Simulation summary

PET-OMAD-S+D3(BJ) (machine-learned potential) gives LiICl2 (P63/mmc) (remark: doubtful: the cell is unstable against strain in DFT) a polycrystalline shear modulus in the Voigt-Reuss-Hill approximation of 6.89 GPa, an aggregate Young's modulus Y (VRH) of 19.02 GPa, a C$_{11}$ of 29.48 GPa, a C$_{12}$ of 15.21 GPa, a C$_{13}$ of 16.57 GPa and a C$_{33}$ of 120.8 GPa. PBEsol gives cubic SrSnCl$_{6}$ (Fm$\bar{3}$m, no. 225) a ν$_{VRH}$ of 0.348. PBEsol predicts that CdHgSSe (R3m) has a cell volume per atom of 26.7 A^3/atom. mBEEF gives monoclinic CsSiH$_{2}$ (C2, no. 5) a cell volume per atom of 29.2 A^3/atom. SevenNet-0 (machine-learned potential) gives tetragonal CsAgCl$_{2}$ (P4/nmm, no. 129) an E$_{form}$ of -1.31 eV/atom. PBEsol gives trigonal Sc$_{2}$MnNi$_{2}$Sn (P$\bar{3}$m1, no. 164) an incompressibility of 85 GPa. PET-MAD-S 1.6+D3(BJ) (machine-learned potential) gives NO2 (Im-3) (at 2 GPa) a lowest Γ-point phonon frequency excluding acoustic modes (imaginary reported as negative) of 76.90 cm^-1. HSE06 gives cubic NaRa$_{2}$O$_{6}$I (Fm$\bar{3}$m, no. 225) a CBM effective mass of 0.43 m_0. PBEsol gives ZnCdO2 (P-4m2) (remark: doubtful: two programs disagree under PBEsol) a lattice thermal conductivity (κ$_{xx}$ + κ$_{yy}$ + κ$_{zz}$)/3 at 300 K of 17.60 W/m-K, a lattice thermal conductivity perpendicular to the c axis at 300 K of 19.62 W/m-K, a lattice thermal conductivity κ$_{L}$ along c at 300 K of 13.55 W/m-K and a mean phonon thermal conductivity κ$_{ph}$ at 300 K, excluding phonon-isotope scattering of 18.63 W/m-K. MACE-MPA-0 (machine-learned potential) predicts that Zr2BS (P63/mmc) has a cell volume per atom of 16.5 A^3/atom. PBEsol predicts that tetragonal BeSiSb$_{2}$ (I$\bar{4}$2d, no. 122) (remark: doubtful) has an average high-frequency dielectric constant of 13.88 and a directionally averaged long-wavelength refractive index of 3.726. PBEsol gives rhombohedral Sn$_{2}$AsSe (R$\bar{3}$m, no. 166) an intrinsic resistivity at 300 K of 37.0 μΩ-cm. PET-OMat-S (machine-learned potential) gives trigonal LiRhS$_{2}$ (P$\bar{3}$m1, no. 164) a cell volume per atom of 15.9 A^3/atom. PBEsol predicts that tetragonal AgZnAsO$_{4}$ (I$\bar{4}$, no. 82) has a polycrystalline shear modulus in the Voigt-Reuss-Hill approximation of 14.90 GPa, an aggregate Young's modulus Y (VRH) of 40.33 GPa, a C$_{11}$ of 78.92 GPa, a C$_{12}$ of 60.28 GPa and a C$_{13}$ of 38.73 GPa. When Ba3P2O8 (R-3m) is measured, the formation enthalpy is -4174 kJ/mol, or -3.328 eV/atom (298.15 K). SevenNet-0 (machine-learned potential) predicts that palmierite-type Ba$_{3}$P$_{2}$O$_{8}$ has an E$_{form}$ of -2.93 eV/atom. PBEsol predicts that monoclinic Zn$_{2}$Sn$_{2}$As$_{3}$Sb (C2, no. 5) (-2.4% (001) biaxial strain) has a lowest Γ-point phonon frequency excluding acoustic modes (imaginary reported as negative) of 48.70 cm^-1.